Computed values

Within LAK on r²SCAN geometries, an O atom (neighbours Ga at 1.96 Å (which has 4 O), Ga at 1.96 Å (4 O), Zn at 2.13 Å (5 O), In at 2.30 Å (6 O); 2.68 Å from the defect) at an O vacancy (charge +1; the missing O was bonded to 1 In, 1 Ga and 2 Zn; nearest metals In at 1.7 Å, Ga at 2.0 Å, Zn at 2.3 Å, Zn at 2.6 Å and Ga at 3.5 Å) in amorphous InGaZnO4 (cooled at 3 K/ps) (remark: not checked against measurements; a learned potential made the glass; this form is never the stable one in HSE06) is found to have an isotropic ¹⁷O hyperfine coupling of -34.9 MHz, a principal ¹⁷O hyperfine value (smallest in size) of -26.7 MHz, a principal ¹⁷O hyperfine value (middle in size) of -26.8 MHz and a principal ¹⁷O hyperfine value (largest in size) of -51.2 MHz. An O atom (neighbours Ga at 1.87 Å (which has 3 O), Zn at 2.08 Å (5 O), In at 2.12 Å (6 O), In at 2.28 Å (6 O); 3.2 Å from the defect) at an O vacancy (charge +1; the missing O was bonded to 1 In, 1 Ga and 1 Zn; nearest metals Ga at 1.9 Å, Zn at 2.4 Å, In at 2.5 Å, Zn at 2.9 Å and In at 3.5 Å) in amorphous multicomponent oxide with In, Ga and Zn cations in a mole ratio of 4:2:3 was studied in HSE06 on r²SCAN geometries (remark: not checked against measurements; a learned potential made the glass; it may ionize in a larger cell; this form is never the stable one in HSE06), where its isotropic ¹⁷O hyperfine coupling equals -53.8 MHz, its principal ¹⁷O hyperfine value (smallest in size) equals -45.4 MHz, its principal ¹⁷O hyperfine value (middle in size) equals -46.0 MHz and its principal ¹⁷O hyperfine value (largest in size) equals -70.0 MHz. Within LAK on r²SCAN geometries, an O atom (neighbours Ga at 1.79 Å (which has 3 O), Ga at 1.90 Å (5 O), Ga at 2.21 Å (5 O); 2.64 Å from the defect) at an O vacancy holding one H (charge 0; as H on metal; the missing O was bonded to 3 Ga; nearest metals Ga at 1.1 Å, Ga at 1.8 Å, Ga at 3.0 Å, Ga at 3.5 Å and Ga at 3.7 Å) in amorphous Ga2O3 (remark: not checked against measurements; a learned potential made the glass; this form is never the stable one in HSE06) is found to have an isotropic ¹⁷O hyperfine coupling of -39.8 MHz, a principal ¹⁷O hyperfine value (smallest in size) of -21.6 MHz, a principal ¹⁷O hyperfine value (middle in size) of -23.0 MHz and a principal ¹⁷O hyperfine value (largest in size) of -74.8 MHz. An O atom (neighbours Ga at 1.83 Å (which has 4 O), Ga at 1.94 Å (5 O), In at 2.17 Å (5 O); 3.33 Å from the defect) at an O vacancy (charge +1; the missing O was bonded to 2 In and 2 Zn; nearest metals In at 1.9 Å, In at 2.3 Å, Zn at 2.3 Å, Zn at 2.4 Å and Zn at 3.4 Å) in amorphous multicomponent oxide with In, Ga and Zn cations in a mole ratio of 1:3:2 was studied in HSE06 on r²SCAN geometries (remark: not checked against measurements; a learned potential made the glass; this form is never the stable one in HSE06), where its isotropic ¹⁷O hyperfine coupling equals -44.7 MHz, its principal ¹⁷O hyperfine value (smallest in size) equals -36.0 MHz, its principal ¹⁷O hyperfine value (middle in size) equals -36.2 MHz and its principal ¹⁷O hyperfine value (largest in size) equals -61.8 MHz. Within LAK on r²SCAN geometries, an O atom (neighbours Ga at 1.83 Å (which has 3 O), Ga at 1.87 Å (4 O), Zn at 2.02 Å (4 O); 3.07 Å from the defect) at an O vacancy (charge +1; the missing O was bonded to 3 Ga; nearest metals Ga at 1.7 Å, Ga at 1.9 Å, Ga at 2.6 Å, Ga at 3.4 Å and Zn at 3.4 Å) in amorphous multicomponent oxide with In, Ga and Zn cations in a mole ratio of 1:2:1 (remark: not checked against measurements; a learned potential made the glass; this form is never the stable one in HSE06) is found to have an isotropic ¹⁷O hyperfine coupling of -34.2 MHz, a principal ¹⁷O hyperfine value (smallest in size) of -19.8 MHz, a principal ¹⁷O hyperfine value (middle in size) of -20.1 MHz and a principal ¹⁷O hyperfine value (largest in size) of -62.6 MHz. An O atom (neighbours Zn at 1.82 Å (which has 3 O), Zn at 1.91 Å (4 O), In at 2.06 Å (5 O); 3.4 Å from the defect) at an O vacancy (charge +1; the missing O was bonded to 1 In and 3 Zn; nearest metals Zn at 1.9 Å, In at 1.9 Å, Zn at 2.3 Å, Zn at 2.5 Å and Zn at 3.5 Å) in amorphous multicomponent oxide with In, Ga and Zn cations in a mole ratio of 1:1:2 was studied in DFT (r2SCAN) (remark: not checked against measurements; a learned potential made the glass; this form is never the stable one in HSE06), where its isotropic ¹⁷O hyperfine coupling equals -36.9 MHz, its principal ¹⁷O hyperfine value (smallest in size) equals -21.0 MHz, its principal ¹⁷O hyperfine value (middle in size) equals -21.3 MHz and its principal ¹⁷O hyperfine value (largest in size) equals -68.3 MHz. An O atom (neighbours In at 2.06 Å (which has 6 O), In at 2.08 Å (5 O), In at 2.09 Å (5 O); 2.51 Å from the defect) at interstitial H (charge 0; as H on metal; nearest metals Ga at 2.2 Å, Ga at 2.9 Å, In at 3.1 Å, Ga at 3.3 Å and Ga at 3.3 Å) in a-InGaO (In:Ga = 1:5) was studied in LAK on r²SCAN geometries (remark: a learned potential made the glass; the structure isn't a minimum in HSE06; this form is never the stable one in HSE06), where its isotropic ¹⁷O hyperfine coupling equals -24.8 MHz, its principal ¹⁷O hyperfine value (smallest in size) equals -18.8 MHz, its principal ¹⁷O hyperfine value (middle in size) equals -18.9 MHz and its principal ¹⁷O hyperfine value (largest in size) equals -36.7 MHz. Within HSE06 on r²SCAN geometries, an O atom (neighbours Ga at 1.84 Å (which has 4 O), Ga at 1.90 Å (5 O), In at 2.19 Å (4 O); 3.21 Å from the defect) at an O vacancy holding one H (charge 0; as H on metal; the missing O was bonded to 3 In; nearest metals In at 1.9 Å, In at 2.1 Å, Ga at 3.2 Å, In at 3.3 Å and In at 3.5 Å) in a-InGaO (In:Ga = 1:1) (remark: not checked against measurements; a learned potential made the glass; it may ionize in a larger cell; this form is never the stable one in HSE06) is found to have an isotropic ¹⁷O hyperfine coupling of -116 MHz, a principal ¹⁷O hyperfine value (smallest in size) of -102 MHz, a principal ¹⁷O hyperfine value (middle in size) of -102 MHz and a principal ¹⁷O hyperfine value (largest in size) of -144 MHz. Within LAK on r²SCAN geometries, an O atom (neighbours Ga at 1.83 Å (which has 3 O), Zn at 1.97 Å (4 O), Zn at 2.01 Å (4 O), Zn at 2.22 Å (4 O); 3.1 Å from the defect) at an O vacancy (charge +1; the missing O was bonded to 1 Ga and 3 Zn; nearest metals Zn at 1.8 Å, Ga at 1.8 Å, Zn at 2.4 Å, Zn at 2.7 Å and Zn at 3.3 Å) in amorphous multicomponent oxide with In, Ga and Zn cations in a mole ratio of 1:3:6 (remark: not checked against measurements; a learned potential made the glass; this form is never the stable one in HSE06) is found to have an isotropic ¹⁷O hyperfine coupling of -32.8 MHz, a principal ¹⁷O hyperfine value (smallest in size) of -20.5 MHz, a principal ¹⁷O hyperfine value (middle in size) of -20.8 MHz and a principal ¹⁷O hyperfine value (largest in size) of -57.0 MHz.